Computed values

With r2SCAN, we obtain for the (112) facet of Y$_{6}$Mg$_{3}$O$_{2}$N$_{2}$Se$_{6}$F$_{2}$ [P$\bar{1}$] (remark: on (112), next to N and Y) a ΔE‡_diss(H$_{2}$*, r²SCAN) of 0.49 eV, a r2SCAN H$_{2}$(g) dissociative chemisorption barrier of 0.35 eV, a final-state energy for H$_{2}$ dissociation onto adjacent sites (r2SCAN) of 0.05 eV and an E$_{TS}$ for H$_{2}$ dissociation in r2SCAN of 0.35 eV.
Calculations on Y$_{4}$SbTe$_{4}$ [I4/m] with PBEsol yield a ρ$_{calc}$ of 5.92 g/cc, an energy above the lowest-energy combination of other phases of 71 meV atom⁻¹ and a DOS at the Fermi level of 0.27 per eV per atom.
Calculations on KAgMgSiO$_{4}$ [Pc] with r2SCAN yield a bulk elastic modulus of 78 GPa.
With HSE06, we obtain for CsIr(SO$_{4}$)$_{2}$ [C2/m] a volume per atom of 15 Å3/atom.
With r2SCAN, we obtain for the (0001) facet of Cs$_{2}$Pd$_{9}$Pt$_{4}$Rh$_{2}$Te$_{30}$ [P$\bar{3}$1m] (slab: large) an energy of adsorption of OH (r²SCAN meta-GGA) of 0.55 eV, an energy of adsorption of OOH (r²SCAN meta-GGA) of 3.54 eV and a r2SCAN adsorption energy difference (OH minus OOH) of -2.99 eV.
Calculations on Cr$_{2}$ZrTe$_{4}$ [P2$_{1}$/m] with r²SCAN+rVV10 yield a modulus of elasticity in shear of 31 GPa and an E of 77 GPa.
Calculations on the (310) surface of PtCu3N [Pm-3m] with r2SCAN yield a workfunction of 4.9 eV.
Calculations on Hf3Ta3N8 [P-6] with r2SCAN yield a bulk elastic modulus of 208 GPa.
Calculations on KCdF3 [Pnma] (start: r²SCAN) with GW (G0W0 from r²SCAN) yield a calculated band gap of 7.9 eV.
With r2SCAN, we obtain for Co$_{6}$GeSi [P4/mmm] an enthalpy of formation of -0.1 eV atom⁻¹.
With r2SCAN, we obtain for Ga$_{3}$AlAs$_{4}$ [I$\bar{4}$2m] a volume per atom of 23 Å3/atom.
With r²SCAN+rVV10, we obtain for LaSb$_{3}$Se$_{6}$ [P2$_{1}$/m] a modulus of elasticity in shear of 13 GPa and an E of 34 GPa.